{"compound": "Sr2CaZn3", "space_group": "P4/mmm", "method": "DFT (r2SCAN)", "ρ × λ parallel to the c axis [10⁻¹⁶ Ω m²]": 17.13}
{"compound": "Co1 Ti2", "space_group": "I4/mmm", "system": "pressure: 4 GPa", "method": "DFT (r2SCAN)", "magnetic moment [μB per atom]": 0.2}
{"compound": "Ag2 As1 S4 Zn1", "space_group": "I-42m", "method": "PET-OMAD-S (machine-learned potential)", "atomic volume [Å³/atom]": 21}
{"compound": "Pb4 Se3 Te3 Zn2", "space_group": "Cm", "method": "AM05", "average electron effective mass [m0]": 0.52}
{"compound": "K1 Lu1 O2", "space_group": "P63/mmc", "system": "+4.5% [1-100]/[11-20] shear strain", "method": "DFT (PBEsol)", "elastic strain energy [meV/atom]": 7.364, "shearing stress [GPa]": 3.499}
{"compound": "Cd1 Hg1 Pb2 S1 Te3", "space_group": "Pm", "method": "r2SCAN-L", "atomic volume [Å³/atom]": 37}
{"compound": "RhNiMgIn", "space_group": "Pmmm", "method": "MACE-MPA-0 (machine-learned potential)", "remark": "doubtful: the cell and its end members may not have kept one structure", "ΔE_mix vs. P4/mmm RhNiMg2 and P4/mmm RhNiIn2 [meV/atom]": -66.66}
{"compound": "Cl2 Sr2 Te1", "space_group": "P-3m1", "method": "DFT (r2SCAN)", "remark": "doubtful", "hole effective mass (harmonic mean over directions) [m0]": 0.839}